Within HSE06 at r²SCAN's lattice, a defect pair of the H interstitial and substitutional Si in diamond (carbon) (defect charge -1, point group C3v) is found to have a bond length H-Si (at the defect) of 1.387 Å.